DFT results

Within PET-OMat-S (machine-learned potential), HfSi4Ti [Amm2, orthorhombic] (+2.4% uniaxial strain along [100], other dimensions held) is found to have a strain energy per atom of 6.891 meV per atom and a stress along the uniaxial loading direction (positive for tension) of 5.801 GPa. Within PBE, Al4Cu4PdSn [Cm, monoclinic] (+1.5% biaxial strain in the (001) plane) (remark: doubtful: the k-mesh, or the interpolation on it, may be too coarse) is found to have an average DOS within approximately ±0.2 eV of the Fermi level of 0.244 states/eV per atom.